Simulation summary

We ran self-consistent phonons (a learned potential corrected by r2SCAN+rVV10, on DFT's structure as the potential relaxed it when warm) on Tl2ReTcS4 (P1) (temperature: 300) and found that its lowest static frequency in the superlattice at 300 K by SCPH in a potential corrected to r2SCAN is -3 cm⁻¹, its static frequency of the softest mode that doubles the cell at 300 K by SCPH in a potential corrected to r2SCAN is -3 cm⁻¹, its static frequency of the lowest optical mode at Γ at 300 K by SCPH in a potential corrected to r2SCAN is 19 cm⁻¹, its static frequency of the lowest optical mode at Γ, if it's polar, at 300 K by SCPH in a potential corrected to r2SCAN is 19 cm⁻¹, its anharmonicity σ at 300 K by SCPH in a potential corrected to r2SCAN+rVV10 is 0.19 and its volume at 300 K by SCPH in a potential corrected to r2SCAN is 23.17 Å³ per atom.
When NbVTe2Cl6O2F8 (Pm) (temperature: 300) is calculated with self-consistent phonons (a learned potential corrected by r2SCAN+rVV10, on DFT's structure as the potential relaxed it when warm), the lowest static frequency in the superlattice at 300 K by SCPH in a potential corrected to r2SCAN is 8 cm⁻¹, the static frequency of the softest mode that doubles the cell at 300 K by SCPH in a potential corrected to r2SCAN is 8 cm⁻¹, the static frequency of the lowest optical mode at Γ at 300 K by SCPH in a potential corrected to r2SCAN is 39 cm⁻¹, the static frequency of the lowest optical mode at Γ, if it's polar, at 300 K by SCPH in a potential corrected to r2SCAN is 39 cm⁻¹, the anharmonicity σ, with zero-point motion, at 300 K by SCPH in a potential corrected to r2SCAN is 0.26 and the vibrational free energy at 300 K by SCPH in a potential corrected to r2SCAN is 4.2 meV per atom.
When NaIrSe2 (P-3m1) (temperature: 300) is calculated with self-consistent phonons (a learned potential corrected by r2SCAN+rVV10, on DFT's structure as the potential relaxed it when warm), the lowest static frequency in the superlattice at 300 K by SCPH in a potential corrected to r2SCAN is 33 cm⁻¹, the static frequency of the softest mode that doubles the cell at 300 K by SCPH in a potential corrected to r2SCAN is 33 cm⁻¹, the static frequency of the lowest optical mode at Γ at 300 K by SCPH in a potential corrected to r2SCAN is 125 cm⁻¹, the static frequency of the lowest optical mode at Γ, if it's polar, at 300 K by SCPH in a potential corrected to r2SCAN is 125 cm⁻¹, the anharmonicity σ at 300 K by SCPH in a potential corrected to r2SCAN+rVV10 is 0.16 and the volume at 300 K by SCPH in a potential corrected to r2SCAN is 20.46 Å³ per atom.
When tetragonal TlInSe2 (temperature: 300) is calculated with self-consistent phonons (a learned potential corrected by r2SCAN+rVV10, on DFT's structure as the potential relaxed it when warm), the lowest static frequency in the superlattice at 300 K by SCPH in a potential corrected to r2SCAN is 15 cm⁻¹, the static frequency of the softest mode that doubles the cell at 300 K by SCPH in a potential corrected to r2SCAN is 16 cm⁻¹, the static frequency of the lowest optical mode at Γ at 300 K by SCPH in a potential corrected to r2SCAN is 23 cm⁻¹, the static frequency of the lowest optical mode at Γ, if it's polar, at 300 K by SCPH in a potential corrected to r2SCAN is 23 cm⁻¹, the anharmonicity σ at 300 K by SCPH in a potential corrected to r2SCAN+rVV10 is 0.25 and the vibrational free energy at 300 K by SCPH in a potential corrected to r2SCAN is -69.2 meV per atom.
We ran self-consistent phonons (a learned potential corrected by r2SCAN+D4, on DFT's structure as the potential relaxed it when warm) on ZrNb2 (P-3m1) (temperature: 300) and found that its lowest static frequency in the superlattice at 300 K by SCPH in a potential corrected to r2SCAN is 36 cm⁻¹, its static frequency of the softest mode that doubles the cell at 300 K by SCPH in a potential corrected to r2SCAN is 63 cm⁻¹, its static frequency of the lowest optical mode at Γ at 300 K by SCPH in a potential corrected to r2SCAN is 106 cm⁻¹, its anharmonicity σ, with zero-point motion, at 300 K by SCPH in a potential corrected to r2SCAN is 0.18, its volume at 300 K by SCPH in a potential corrected to r2SCAN is 19.57 Å³ per atom and its vibrational free energy at 300 K by SCPH in a potential corrected to r2SCAN is -38.1 meV per atom.
We ran self-consistent phonons (a learned potential corrected by r2SCAN+rVV10, on DFT's structure as the potential relaxed it when warm) on ordered AgMg2.5Cd1.5I9 (P321) (temperature: 300) and found that its lowest static frequency in the superlattice at 300 K by SCPH in a potential corrected to r2SCAN is 16 cm⁻¹, its static frequency of the softest mode that doubles the cell at 300 K by SCPH in a potential corrected to r2SCAN is 16 cm⁻¹, its static frequency of the lowest optical mode at Γ at 300 K by SCPH in a potential corrected to r2SCAN is 23 cm⁻¹, its static frequency of the lowest optical mode at Γ, if it's polar, at 300 K by SCPH in a potential corrected to r2SCAN is 23 cm⁻¹, its anharmonicity σ at 300 K by SCPH in a potential corrected to r2SCAN+rVV10 is 0.36 and its vibrational free energy at 300 K by SCPH in a potential corrected to r2SCAN is -70.3 meV per atom.